Calculations on TaTiCaN3 [No. 156] with the learned potential PET-MAD, at its own relaxed structure and not DFT's yield a MLIP-relaxed volume of 11.21 Å3/atom, a MLIP formation energy (MLIP-relaxed structures) of -1.547 eV per atom and a MLIP energy above competing phases (MLIP-relaxed structures) of 60 meV per atom. With rev-vdW-DF2, we obtain for LiZr2N2Br2 [R-3m] an enthalpy of formation of -1.60 eV per atom. Calculations on PbCaI4 [No. 51] with HSE yield a theoretical VBM–CBM gap of 2.44 eV. Calculations on SbNF8 [No. 8] with r2SCAN+D4 yield a net spin moment of 0.00 μ_B/atom. Calculations on alpha-germanium(II) selenide with r²SCAN yield an average in-plane electron effective mass (r2SCAN) of 1.45 m_0. With r²SCAN, we obtain for KCu2S2 [Imm2] a D_calc of 3.07 g/cm³, a decomposition energy (negative if stable) of 73 meV per atom, a cohesive energy Ec of 3.54 eV per atom and a density of states at the Fermi energy of 0.29 per eV per atom. With GGA-PBEsol, we obtain for La3Si3F2 [No. 63] a net spin moment of 0.05 μ_B/atom. Calculations on SnCu4P10 [No. 160] with Boltzmann equation in r2SCAN yield an isotropic average of the lattice thermal conductivity tensor at 300 K (Boltzmann transport, r2SCAN meta-GGA) of 2.47 W m-1 K-1, a r2SCAN Boltzmann-transport lattice thermal conductivity anisotropy (highest/lowest direction) at 300 K of 1.25 and a lattice thermal conductivity along the least conductive direction at 300 K (BTE, r2SCAN) of 2.28 W m-1 K-1. With GGA-PBEsol, we obtain for PtRaSb [No. 187] a resistivity of a square wire of width 8 nm at 300 K of 54.0 micro-ohm cm. With r2SCAN+D4, we obtain for CuLiS [No. 63] a net spin moment of 0.00 μ_B/atom. With r²SCAN, we obtain for RbBr3 (rubidium tribromide) [No. 166] (remark: without LO-TO splitting) a maximum zone-center phonon frequency (no LO-TO splitting) of 170 cm⁻¹. With GGA-PBEsol, we obtain for MoWTiC3 [No. 160] an electron-phonon resistivity at 300 K along the direction of highest conductivity of 24.92 micro-ohm cm, a ρ_max/ρ_min over crystal directions of 3.02 and a resistivity of a square wire of width 8 nm at 300 K of 62.3 micro-ohm cm. With r2SCAN+rVV10, we obtain for PdRbCsC2 [No. 31] an enthalpy of formation of -0.02 eV per atom. With r²SCAN, we obtain for Zn3Mg2Si [No. 194] a mean atomic volume of 16.3 Å3/atom. With r²SCAN, we obtain for SnCaSe2 [No. 166] a r2SCAN-calculated ε_inf of 8.76. Calculations on ThYB2N2 [No. 12] with r²SCAN yield a D_calc of 8.09 g/cm³, a decomposition energy (negative if stable) of 33 meV per atom, a cohesive energy Ec of 6.71 eV per atom and a density of states at the Fermi energy of 0.17 per eV per atom.